Formula; System; Method; Remark; ¹⁷O quadrupole coupling C_Q (eQV_zz/h) [MHz]
InGaZnO4 with an amorphous structure; "O atom (bonded to 3 Ga and 1 Zn; 2.63 Å from the defect) at interstitial H (charge -1; as a hydroxyl; nearest metals Ga at 2.3 Å, Ga at 2.4 Å, Zn at 2.4 Å, In at 2.6 Å and Zn at 2.7 Å)"; HSE06 on r2SCAN geometries; "such values missed their lab check; a learned potential made the glass; it may ionize in a larger cell; metals trap two of the electrons, and in HSE06 such forms are almost never as stable as charge +1; includes a lasting rearrangement of the glass"; 3.87